compound & case & theory & remark & result \\
\hline
amorphous InGaO_x (In/Ga = 2/1) & In atom (bonded to 6 O; 2.73 Å from the defect) at interstitial H (charge +1; as a hydroxyl; nearest metals In at 2.6 Å, Ga at 2.6 Å, In at 2.7 Å, In at 2.8 Å and In at 3.5 Å) & r2SCAN & such values missed their lab check, which had only other elements; a learned potential made the glass & ¹¹⁵In quadrupolar coupling constant C_Q 283 MHz; quadrupolar asymmetry parameter ηQ 0.53 \\
amorphous 2:1:2 indium-gallium-zinc oxide & In atom (bonded to 6 O; 3.76 Å from the defect) at interstitial H (charge -1; as H on metal; nearest metals In at 1.8 Å, Zn at 1.9 Å, Ga at 2.7 Å, Zn at 2.8 Å and In at 3.6 Å) & LAK on r2SCAN geometries & such values missed their lab check, which had only other elements; a learned potential made the glass; usually not the lowest form at this charge; includes a lasting rearrangement of the glass & ¹¹⁵In quadrupolar coupling constant C_Q 98 MHz \\
amorphous InZnO_x (In/Zn = 5/1) & In atom (bonded to 6 O; 2.55 Å from the defect) at interstitial H (charge +1; as a hydroxyl; nearest metals In at 2.4 Å, In at 2.6 Å, Zn at 2.8 Å, In at 2.8 Å and In at 2.8 Å) & HSE06 on r2SCAN geometries & such values missed their lab check, which had only other elements; a learned potential made the glass; the sign means little, as η is near 1 & ¹¹⁵In quadrupolar coupling constant C_Q -316 MHz \\
amorphous In-Ga oxide (In:Ga = 3:1) & In atom (bonded to 6 O; 3.09 Å from the defect) at interstitial H (charge -1; as H on metal; nearest metals In at 1.8 Å, In at 1.9 Å, In at 3.0 Å, In at 3.1 Å and In at 3.1 Å) & LAK on r2SCAN geometries & such values missed their lab check, which had only other elements; a learned potential made the glass; usually not the lowest form at this charge & ¹¹⁵In quadrupolar coupling constant C_Q 303 MHz \\
amorphous InZnO_x (In/Zn = 2/1) & In atom (bonded to 5 O; to 6 O without the defect; 2.10 Å from the defect) at an O vacancy (charge +2; the missing O was bonded to 3 In; nearest metals In at 2.1 Å, In at 2.5 Å, In at 2.8 Å, Zn at 3.0 Å and Zn at 3.3 Å) & HSE06 on r2SCAN geometries & such values missed their lab check, which had only other elements; a learned potential made the glass; includes a lasting rearrangement of the glass & ¹¹⁵In quadrupolar coupling constant C_Q -227 MHz \\
amorphous 4:1:1 indium-gallium-zinc oxide & In atom (bonded to 6 O; 2.99 Å from the defect) at interstitial H (charge +1; as a hydroxyl; nearest metals In at 2.7 Å, Zn at 2.7 Å, Zn at 2.8 Å, In at 2.8 Å and In at 2.9 Å) & LAK on r2SCAN geometries & such values missed their lab check, which had only other elements; a learned potential made the glass & ¹¹⁵In quadrupolar coupling constant C_Q -239 MHz \\
amorphous 5:1:3 indium-gallium-zinc oxide & In atom (bonded to 5 O at 2.04 to 2.29 Å), non-defective cell, melt-quench realization 5 & HSE06 on r2SCAN geometries & such values missed their lab check, which had only other elements; a learned potential made the glass & ¹¹⁵In quadrupolar coupling constant C_Q -269 MHz \\
amorphous In-Ga-Zn oxide (In:Ga:Zn = 3:1:1) & In atom (bonded to 6 O at 2.05 to 2.45 Å), defect-free, quenched sample 5 & HSE06 on r2SCAN geometries & such values missed their lab check, which had only other elements; a learned potential made the glass & ¹¹⁵In quadrupolar coupling constant C_Q -420 MHz \\
amorphous InGaO_x (In/Ga = 1/1) & In atom (bonded to 6 O; 3.16 Å from the defect) at interstitial H (charge +1; as a hydroxyl; nearest metals Ga at 2.5 Å, In at 2.7 Å, In at 2.7 Å, Ga at 2.8 Å and In at 3.1 Å) & LAK on r2SCAN geometries & such values missed their lab check, which had only other elements; a learned potential made the glass & ¹¹⁵In quadrupolar coupling constant C_Q -140 MHz \\
amorphous 2:1:3 indium-gallium-zinc oxide & In atom (neighbours O at 2.09, 2.21, 2.21, 2.23 and 2.37 Å; H at 1.88 Å; nearest metal Zn at 2.95 Å; 1.88 Å from the defect) at an O vacancy holding one H (charge -1; as H on metal; the missing O was bonded to 2 In, 1 Ga and 1 Zn; nearest metals In at 2.0 Å, In at 2.2 Å, Zn at 2.5 Å, Ga at 3.0 Å and Zn at 3.1 Å) & LAK on r2SCAN geometries & such values missed their lab check, which had only other elements; a learned potential made the glass; metals trap two of the electrons, and in HSE06 such forms are almost never as stable as charge +1 & ¹¹⁵In quadrupolar coupling constant C_Q -259 MHz; quadrupolar asymmetry parameter ηQ 0.67 \\
amorphous 1:4:1 indium-gallium-zinc oxide & In atom (with a share of the trapped electrons; neighbours O at 2.21, 2.22, 2.24 and 2.29 Å; nearest metal Ga at 2.71 Å; 1.19 Å from the defect) at an O vacancy (charge 0; the missing O was bonded to 1 In and 2 Ga; nearest metals In at 1.2 Å, Ga at 1.6 Å, Ga at 3.2 Å, Ga at 3.3 Å and Ga at 3.4 Å) & r2SCAN & such values missed their lab check, which had only other elements; a learned potential made the glass; includes a lasting rearrangement of the glass; the sign means little, as η is near 1 & ¹¹⁵In quadrupolar coupling constant C_Q -295 MHz; quadrupolar asymmetry parameter ηQ 0.91 \\
amorphous In-Ga-Zn oxide (In:Ga:Zn = 3:2:1) & In atom (bonded to 5 O and 1 H; to 5 O without the defect; 2.15 Å from the defect) at an O vacancy holding one H (charge -1; as H on metal; the missing O was bonded to 1 In and 2 Ga; nearest metals Ga at 1.8 Å, In at 2.4 Å, Ga at 2.8 Å, In at 3.4 Å and Ga at 3.5 Å) & r2SCAN & such values missed their lab check, which had only other elements; a learned potential made the glass; it may ionize in a larger cell; metals trap two of the electrons, and in HSE06 such forms are almost never as stable as charge +1 & ¹¹⁵In quadrupolar coupling constant C_Q 229 MHz; quadrupolar asymmetry parameter ηQ 0.41 \\
amorphous InGaO_x (In/Ga = 1/2) & In atom (bonded to 6 O; to 5 O without the defect; 3.41 Å from the defect) at an O vacancy (charge 0; the missing O was bonded to 3 Ga; nearest metals Ga at 1.5 Å, Ga at 1.6 Å, Ga at 2.6 Å, In at 3.1 Å and Ga at 3.4 Å) & HSE06 on r2SCAN geometries & such values missed their lab check, which had only other elements; a learned potential made the glass & ¹¹⁵In quadrupolar coupling constant C_Q -176 MHz \\
amorphous-phase In2O3 & In atom (bonded to 6 O at 2.07 to 2.24 Å), non-defective cell, melt-quench realization 7 & r2SCAN & such values missed their lab check, which had only other elements; a learned potential made the glass & ¹¹⁵In quadrupolar coupling constant C_Q 144 MHz; quadrupolar asymmetry parameter ηQ 0.40 \\
amorphous In-Ga-Zn oxide (In:Ga:Zn = 2:3:1) & In atom (bonded to 5 O and 1 H; to 5 O without the defect; 2.00 Å from the defect) at an O vacancy with one H 5.5 Å away (charge +1; as H on metal; the missing O was bonded to 1 In and 2 Ga; the metals nearest to the vacant site are Ga at 1.8 Å, Ga at 2.1 Å, In at 2.3 Å, Ga at 2.8 Å and Ga at 3.3 Å) & LAK on r2SCAN geometries & such values missed their lab check, which had only other elements; a learned potential made the glass & ¹¹⁵In quadrupolar coupling constant C_Q 83 MHz \\
low-density amorphous structure of InGaZnO4 at 4.75 grams per cubic centimetre & In atom (bonded to 4 O; to 5 O without the defect; 2.48 Å from the defect) at an O vacancy (charge +2; the missing O was bonded to 1 In and 3 Zn; nearest metals Zn at 2.0 Å, Zn at 2.5 Å, In at 2.5 Å, Zn at 2.9 Å and Zn at 3.2 Å) & r2SCAN & such values missed their lab check, which had only other elements; a learned potential made the glass & ¹¹⁵In quadrupolar coupling constant C_Q 242 MHz; quadrupolar asymmetry parameter ηQ 0.70 \\
amorphous InZnO_x (In/Zn = 1/2) & In atom (bonded to 5 O; to 6 O without the defect; 2.55 Å from the defect) at an O vacancy (charge +2; the missing O was bonded to 2 In and 2 Zn; nearest metals Zn at 2.2 Å, In at 2.5 Å, In at 2.6 Å, Zn at 2.7 Å and Zn at 3.1 Å) & r2SCAN & such values missed their lab check, which had only other elements; a learned potential made the glass & ¹¹⁵In quadrupolar coupling constant C_Q -254 MHz; quadrupolar asymmetry parameter ηQ 0.85 \\
amorphous 1:2:1 indium-gallium-zinc oxide & In atom (bonded to 5 O; 3.32 Å from the defect) at an O vacancy (charge +2; the missing O was bonded to 2 In, 1 Ga and 1 Zn; nearest metals In at 2.3 Å, In at 2.5 Å, Ga at 2.5 Å, Zn at 2.5 Å and In at 3.3 Å) & HSE06 on r2SCAN geometries & such values missed their lab check, which had only other elements; a learned potential made the glass & ¹¹⁵In quadrupolar coupling constant C_Q -127 MHz \\